First-principles data

When Cs₂BaZnCdS₄ in No. 8 is calculated with MS-B86bl (remark: doubtful: it includes the strain energy of another functional's geometry), the formation energy referenced to the C2/m phases of Cs₂BaZn₂S₄ and Cs₂BaCd₂S₄ is 9.237 meV per atom.